formula & space group & functional & result \\
\hline
monoclinic AlBi2S4I & C2/m & r²SCAN+rVV10 & bismuth 6s occupation number per atom 1.9; bismuth 6s band centre (filled states only, valence band top at zero) -10.13 eV; bismuth 6p occupation number per atom 2.2; aluminum 3p occupation number per atom 1.7; sulfur 3p occupation number per atom 4.6; sulfur 3p band centre (filled states only, valence band top at zero) -2.64 eV \\
Sr2IrSn8 & P4/mmm & r2SCAN meta-GGA & width of the hyperbolic frequency range 0.00 eV; ⟨ε2^inter⟩ (800–2500 nm) 71 \\
rhombohedral SnGa2MgO6 & R3 & HSE06 hybrid DFT & computed energy gap 4.3 eV \\
Cs2HgB9Se9 & P-1 & r2SCAN meta-GGA & me* (10° from [1−11]) 0.64 mₑ; me* (18° from [10−1]) 0.76 mₑ; me* (12° from [110]) 1.0 mₑ \\
monoclinic BiYTe3 & P21/m & r²SCAN+rVV10 & principal EFG component Vzz at the Y site -0.37 ×10²¹ V/m²; η of the EFG at Y 0.64; principal EFG component Vzz at the Bi site 5.50 ×10²¹ V/m²; η of the EFG at Bi 0.69; magnitude of e²qQ/h at the Bi site 56.1 MHz; highest nuclear quadrupole resonance frequency of bismuth 8.97 MHz \\
orthorhombic CuSr2Li7N4 & Imm2 & r2SCAN meta-GGA & a-axis electron effective mass 0.20 mₑ; electron effective mass along the b axis 0.34 mₑ \\
C17H14BrNO4 & P-1 & r²SCAN+rVV10 & heat of formation -0.2 eV/atom \\
orthorhombic HoSeO3Cl & Pnma & r2SCAN meta-GGA & electron DOS effective mass 12 mₑ; effective density of states for electrons at T = 300 K 1e+21 cm^-3; energy of the next conduction band above the lowest one 0.00 eV; hole mass 3.9 mₑ; hole DOS mass mdh 7.1 mₑ; VB effective density of states at 300 K 4.8e+20 cm^-3 \\
monoclinic Cd2PbCs2Se4 & C2/m & r²SCAN+rVV10 & computed direct band gap 2.28 eV; computed band-gap energy (incl. SOC) 1.73 eV \\
orthorhombic GaAu3Ba2 & Fmmm & r2SCAN meta-GGA & g(EF) 0.66 per eV per atom \\
orthorhombic Ba2Ge5N8 & Pmn21 & r2SCAN meta-GGA & effective mass of electrons 0.29 mₑ \\
LaNiCuGa2 & P4/nmm & r2SCAN meta-GGA & imaginary part of the dielectric constant due to interband transitions at 0.5 eV 73; imaginary part of the dielectric constant due to interband transitions at 0.75 eV 47; imaginary part of the dielectric constant due to interband transitions at 1 eV 35; imaginary part of the dielectric constant due to interband transitions at 1.25 eV 24; imaginary part of the dielectric constant due to interband transitions at 1.5 eV 20; imaginary part of the dielectric constant due to interband transitions at 2 eV 12 \\